DFT results

revPBE+D3(BJ) run on Ba2PSbSe6 in Fm-3m (remark: doubtful: it includes the strain energy of another functional's geometry) finished: formation energy from the elements = -0.77 eV atom⁻¹